Calculated properties

Q: What does PBE give for a neutral Sn-on-Zr antisite (site 2 of 2) in Ca3Zr3Sn2C2 (P-4m2) (30-atom cell, from the pure elements) (remark: doubtful: it includes the strain energy of another functional's geometry)?
A: The defect formation energy is 2.13 eV.

Task: estimate the WC result for a neutral Cu interstitial defect (Cu<sub>i</sub>) in orthorhombic FeS<sub>2</sub> (supercell of 24 atoms, under iron-rich conditions) (remark: doubtful: it includes the strain energy of another functional's geometry).
Answer: defect formation energy 3.03 eV

Q: What does PBE give for neutral interstitial Cu (Cu<sub>i</sub>) in CuP<sub>2</sub> (P2<sub>1</sub>/c, #14) (supercell of 24 atoms, under phosphorus-rich conditions)?
A: The defect formation energy is 2.05 eV.

Q: What does PBEsol give for a neutral H interstitial defect (H<sub>i</sub>) in HfN<sub>6</sub>Ti<sub>5</sub> (C2/m, #12) (24-atom supercell, elemental reference states)?
A: The defect formation energy is 1.96 eV.

Task: estimate the RPBE result for a neutral H interstitial defect (H<sub>i</sub>) in ordered In<sub>0.5</sub>Al<sub>0.5</sub>N (Pmn2<sub>1</sub>, #31) (32-atom supercell, elemental reference states) (remark: doubtful: it includes the strain energy of another functional's geometry).
Answer: defect formation energy 1.69 eV

Task: estimate the PBEsol result for a neutral O vacancy (V(O)) (next to 4 Cr) in a sheet of Cr3AlO4Cl4 (24-atom supercell, elemental reference states).
Answer: defect formation energy 4.74 eV

Task: estimate the r2SCAN result for a neutral Sb-on-Pt antisite in pyrite-type PtSb2 (Pa-3) (48-atom cell, Sb-rich).
Answer: defect formation energy 1.34 eV

Q: What does PBEsol+D3(BJ) give for a neutral Sb vacancy in BiSbS3 (P-1) (30-atom cell, from the pure elements) (remark: doubtful: it includes the strain energy of another functional's geometry)?
A: The defect formation energy is 2.95 eV.

Q: What does SevenNet-l3i5 (machine-learned potential) give for a neutral Ru vacancy defect (VRu) (next to 1 Nb, 8 Ru and 3 Ta) in ordered Ta<sub>0.5</sub>Nb<sub>0.5</sub>Ru<sub>3</sub> (C2/m, #12) (32-atom supercell, elemental reference states)?
A: The defect formation energy is 1.54 eV.

Task: estimate the PET-MAD-S 1.6+D3(BJ) (machine-learned potential) result for a neutral Se vacancy (site 1 of 3) in As2Se3 (C2/m) (30-atom cell, As-rich).
Answer: defect formation energy 1.33 eV

Task: estimate the MACE-MPA-0+D3(BJ) (machine-learned potential) result for a neutral O vacancy defect (VO) (next to 1 Ge) in ordered Sn<sub>0.5</sub>Ge<sub>0.25</sub>Si<sub>0.25</sub>O<sub>2</sub> (C2, #5) (24-atom supercell, elemental reference states).
Answer: defect formation energy 3.81 eV

Task: estimate the SevenNet-l3i5 (machine-learned potential) result for a neutral Hf vacancy defect (VHf) (next to 3 C) in Al<sub>2</sub>CHf<sub>4</sub>N (P-3m1, #164) (32-atom supercell, elemental reference states).
Answer: defect formation energy 4.59 eV

Task: estimate the MACE-MPA-0 (machine-learned potential) result for a neutral H interstitial in InGaAl2Se6 (R3) (30-atom cell, from the pure elements).
Answer: defect formation energy 0.21 eV

Task: estimate the PBE result for a neutral Hf-on-Zr antisite in HfZrO4 (P-4m2) (24-atom cell, from the pure elements) (remark: doubtful: it includes the strain energy of another functional's geometry).
Answer: defect formation energy -0.17 eV

Task: estimate the PET-OMat-S (machine-learned potential) result for a neutral Li interstitial defect (Li<sub>i</sub>) in ordered Si<sub>0.5</sub>Sn<sub>0.5</sub> (F-43m, #216) (supercell of 32 atoms, under tin-rich conditions).
Answer: defect formation energy -0.21 eV

Q: What does MACE-MPA-0 (machine-learned potential) give for a neutral Mg vacancy (site 2 of 2) in Mg3Hf3Tl2 (Amm2) (32-atom cell, from the pure elements)?
A: The defect formation energy is 0.99 eV.

Q: What does r2SCAN give for neutral interstitial Cd (Cd<sub>i</sub>) in defect chalcopyrite CdIn<sub>2</sub>Se<sub>4</sub> (35-atom supercell, elemental reference states)?
A: The defect formation energy is 1.64 eV.

Q: What does MACE-MPA-0 (machine-learned potential) give for neutral Y on the Ta site (YTa) in M'-type O<sub>4</sub>TaY (24-atom supercell, elemental reference states)?
A: The defect formation energy is 3.81 eV.

Task: estimate the PET-OMat-S (machine-learned potential) result for a neutral Ni vacancy defect (VNi) (site 1 of 3) in Ni<sub>3</sub>PtSi<sub>4</sub>Ti<sub>4</sub> (Pm, #6) (24-atom supercell, elemental reference states).
Answer: defect formation energy 2.07 eV

Q: What does r2SCAN+rVV10 give for a neutral Sn vacancy defect (VSn) (site 3 of 3) in ordered Sn<sub>0.375</sub>Si<sub>0.125</sub>Ge<sub>0.5</sub> (P3m1, #156) (32-atom supercell, elemental reference states) (remark: doubtful: it includes the strain energy of another functional's geometry)?
A: The defect formation energy is 3.25 eV.

Task: estimate the PBEsol result for a neutral Ar interstitial defect (Ar<sub>i</sub>) in Al<sub>4</sub>N<sub>3</sub>P (P-43m, #215) (64-atom supercell, elemental reference states) (remark: doubtful: the cells may differ in a second way, such as a distortion that only some of them made, so their differences needn't come from the stated change).
Answer: defect formation energy -0.04 eV

Q: What does PET-MAD-S 1.6 (machine-learned potential) give for a neutral C interstitial defect (C<sub>i</sub>) in Al<sub>6</sub>LuTh (P-6m2, #187) (24-atom supercell, elemental reference states)?
A: The defect formation energy is 0.41 eV.

Q: What does PET-MAD-S 1.6 (machine-learned potential) give for neutral Si on the Pt site (SiPt) in PdPtSi<sub>2</sub> (Pmn2<sub>1</sub>, #31) (+1.6% biaxial strain in the (001) plane of the ordered structure, 32-atom supercell, referenced to the pure elements)?
A: The defect formation energy is 3.01 eV.

Q: What does PET-MAD-S 1.6 (machine-learned potential) give for a neutral Nb vacancy in Hf3Nb2C5 (C2/m) (30-atom cell, from the pure elements)?
A: The defect formation energy is 7.19 eV.